Calculated properties

erbium scandium sulfide Er₃ScS₆ in P2₁/m; DD-RSH-CAM (remark: 4f levels left out); calculated excess of the least direct gap over the band gap by DD-RSH-CAM 0.00 eV
Zr₂(PO₄)₂(SO₄) in Pc; DD-RSH-CAM with spin-orbit coupling; calculated excess of the least direct gap over the band gap by DD-RSH-CAM 0.00 eV
CaMgSiO₄ olivine; DD-RSH-CAM; calculated excess of the least direct gap over the band gap by DD-RSH-CAM 0.00 eV
Y2Si2O7 in P21/m; DD-RSH-CAM with spin-orbit coupling; calculated excess of the least direct gap over the band gap by DD-RSH-CAM 0.11 eV
anti-K2NiF4-type Ca₄Bi₂O; DD-RSH-CAM with spin-orbit coupling; calculated excess of the least direct gap over the band gap by DD-RSH-CAM 0.34 eV
AlSnF5 in Immm; DD-RSH-CAM with spin-orbit coupling; calculated excess of the least direct gap over the band gap by DD-RSH-CAM 0.40 eV
tetragonal zircon BiVO₄; DD-RSH-CAM with spin-orbit coupling; calculated excess of the least direct gap over the band gap by DD-RSH-CAM 0.00 eV
cadmium zinc sulfide CdZn₃S₄ in P4̄3m; DD-RSH-CAM with spin-orbit coupling; calculated excess of the least direct gap over the band gap by DD-RSH-CAM 0.00 eV
zinc blende MgS; DD-RSH-CAM; calculated excess of the least direct gap over the band gap by DD-RSH-CAM 0.00 eV
hexagonal La₂O₂S; DD-RSH-CAM with spin-orbit coupling; calculated excess of the least direct gap over the band gap by DD-RSH-CAM 0.42 eV
zinc-blende AlP in F-43m; DD-RSH-CAM; calculated excess of the least direct gap over the band gap by DD-RSH-CAM 1.84 eV
RbMoSbO₆ in Imma; DD-RSH-CAM with spin-orbit coupling; calculated excess of the least direct gap over the band gap by DD-RSH-CAM 0.06 eV
sodium niobium sulfide NaNbS₂ in P6₃/mmc; DD-RSH-CAM with spin-orbit coupling; calculated excess of the least direct gap over the band gap by DD-RSH-CAM 0.63 eV
Be₂Si₂As₃P in C2; DD-RSH-CAM with spin-orbit coupling; calculated excess of the least direct gap over the band gap by DD-RSH-CAM 0.06 eV
low-pressure Mg₃BN₃; DD-RSH-CAM; calculated excess of the least direct gap over the band gap by DD-RSH-CAM 0.00 eV
Ga₅As₃S₃ in Cm; DD-RSH-CAM with spin-orbit coupling; calculated excess of the least direct gap over the band gap by DD-RSH-CAM 0.00 eV